Simulation summary

4H-SiC, substitutional P on the Si site neighboring a C vacancy defect, 4H polytype, charge +2, spin 1/2, on the quasi-cubic site of C and the quasi-cubic site of Si, about C3v symmetry, nucleus: Si with 4 C at 1.88 to 1.89 Å, 4.43 Å from the atom with the most spin, mean of 3 alike by DD-PBE0 on HSE06 geometries -> net spin within the atom's Voronoi cell 0.002 electrons
NHN(ads) → NH(ads) + N(ads) on the Rh(211) surface by optB88-vdW//rev-vdW-DF2 (remark: not checked against measurements) -> ΔE_r (each adsorbed species calculated separately) -0.94 eV
180° domain wall on (010) in polar orthorhombic (Pca21) Hf0.821Ti0.179O2, with the tetragonal pattern reversed and the polar layers in register, which is locally Pbca, one random arrangement of 168 sites by r²SCAN+rVV10 -> average bond length of Hf in the domain interior 2.140 angstrom, average bond length of Ti in the domain interior 2.056 angstrom, Hf mean bond length (domain wall) 2.140 angstrom
Mo(110), with half a layer of O in threefold hollows (2×1), O atom (bonded to H and C, and to 2 Mo of the surface) of intact adsorbed BuOH, coverage 0.89 per nm² by RPBE ΔSCF on r²SCAN+rVV10 geometries (remark: not checked against measurements) -> core-level O 1s binding-energy shift (relative to O bonded to H and C in gaseous BuOH, after adding the adsorbate-free surface's work function) -0.11 eV
N on O's site in amorphous In-Ga oxide (In:Ga = 3:1), at an O site originally bonded to In at 2.06 Å, In at 2.07 Å, In at 2.10 Å by r2SCAN (remark: a learned potential made the glass; not checked against measurements, and a related check on crystals missed; a single hole may be bound too weakly; one site in one model; in a larger cell the conduction band may take its electrons) -> (0/-) defect level below the bottom of the conduction band -0.41 eV, (0/-) defect level above the top of the valence band 1.70 eV
Cl-doped Σ3 (112)[1-10] symmetric tilt grain boundary of fcc Cu, one solute atom per 0.63 nm² by RPBE (remark: the same calculation in r2SCAN missed its lab check) -> solute binding energy at the most stable site relative to a substitutional site in bulk Cu, negative if bound -0.55 eV
gaseous YEtCl2⁺, doublet, cation of: dichloro(ethyl)yttrium by ωB97X-D3(BJ) -> yttrium–carbon distance (centre to ligand) 2.614 angstrom, yttrium–chlorine distance (centre to ligand) 2.373 angstrom, narrowest C–Y–Cl angle 112 degrees, largest C–Y–Cl bond angle 114 degrees, Cl-Y-Cl bond angle 120 degrees
amorphous TiO2 with 4.1 OH per nm², reaction MoCl5 → MoCl4* + Cl* at a full inhibitor layer of butylphosphonic acid (bound by BuPO3H2 + OH* → PC4H10O3* + H2O; 3.4 per nm²), 1.46 nm² cell, gas at 10 Pa by transition-state theory on HSE06-D3(BJ)//r²SCAN+rVV10 (remark: not checked against measurements; a higher saddle may lie on the way; an unconfirmed saddle; one patch of a glass that a learned potential made; with estimated vibrations) -> log10(k/s⁻¹) from the adsorbed state at 400 °C 0.9
Ir(CH2CHCH2)2(ads) → Ir(CH2CHCH2)(CH2CHCH)(ads) + H(ads) on the Ir(111) surface by harmonic transition-state theory on r²SCAN+rVV10//rev-vdW-DF2 (remark: the same calculation in rev-vdW-DF2 missed its lab check on barriers; the barrier may be far too high, as the path may not begin at the reactant's lowest pose) -> log10 of the forward rate constant in s⁻¹ at 200 °C 7.2, log10 of the forward rate constant in s⁻¹ at 300 °C 8.2, log10 of the forward rate constant in s⁻¹ at 400 °C 9.0, lg(k_rev/s⁻¹) at 300 °C, site-normalised, unit coverages 3.2
gaseous CH2ClBr, name: bromochloromethane by PBE0-D3(BJ)//ωB97X-D3(BJ) (remark: not checked against measurements; not a one-electron transition, so may not be a spectrum's first strong band) -> vertical photodetachment energy of the anion (loosely associated fragments) 3.50 eV
the gas-phase reaction AlMe2(NEt2) → AlHMe2 + EtN=CHMe by r²SCAN-D4//PBE0-D3(BJ) (remark: not checked against measurements; the saddle lies below the separated products) -> enthalpy of activation, ΔH‡, at T = 298 K for one step 121.6 kJ mol⁻¹
gas-phase oxidative addition Pt(CH3)2(cod) + SiH4 → PtH(SiH3)(CH3)2(cod), cod: 1,5-cyclooctadiene by PW6B95-D3(BJ)//ωB97X-D3(BJ) (remark: the same calculation in ωB97M-V missed its lab check on activation energies) -> ΔH‡ (298 K, singlet path, vs. separated reactants) 60.2 kJ mol⁻¹
interstitial H near the interface of amorphous Al2O3 on amorphous InGa3Zn2O8, 1.4 Å into the amorphous InGa3Zn2O8 from interface 2, bonded to 1 O at charge +1, bonded to 2 Ga at charge -1 by HSE06 (remark: one site in one model) -> total spin moment in charge state 0 1 μ_B, intrinsic atomic orbital charge, H atom, q = 0 0.06 e, largest Hirshfeld atomic magnetic moment, on H, in charge state 0 0.59 μ_B
the reaction cyclo[CH(SiH)CHCHCHCH]* → (Cp)* + SiH* on Si-terminated tetragonal MoSi2(112) by harmonic transition-state theory on rev-vdW-DF2 (remark: this method missed its lab check on barriers; the surface itself rearranges; the saddle has no imaginary mode on a rigid slab) -> log10 of the forward rate constant in s⁻¹ at 200 °C 7.8, log10 of the forward rate constant in s⁻¹ at 300 °C 9.2, log10 of the forward rate constant in s⁻¹ at 400 °C 10.1, lg(k_rev/s⁻¹) at 300 °C, site-normalised, unit coverages 10.2
O vacancy filled by one H in amorphous In-Ga-Zn oxide, In:Ga:Zn atomic ratio 1:2:1, charge 0, with H bonded to Zn at 1.68 Å, In at 1.82 Å, and 2.45 Å from the nearest O by r2SCAN (remark: a learned potential made the glass) -> net atomic charge of H from Bader analysis -0.41 e
Σ3 [1-10] (11-1)/(-1-15) asymmetrical tilt grain boundary in diamond-structure carbon by r2SCAN (remark: a lower structure may exist; the boundary was relaxed in a higher electronic state) -> distance of closest approach between C atoms 1.45 angstrom